Simulation summary

4H-silicon carbide (P63mc), interstitial Si, 4H polytype, charge +3, spin 1/2, about C3v symmetry, nucleus: C with 4 Si at 1.82 to 1.90 Å, 4.1 Å from the atom with the most spin, mean of 3 alike by r2SCAN on HSE06 geometries (remark: this charge is never the stable one; in a test radical the isotropic part was over 25% off the all-electron value) => isotropic ¹³C hyperfine coupling constant 26.7 MHz, dipolar part of the ¹³C hyperfine interaction, (A∥ − A_iso)/2 2.39 MHz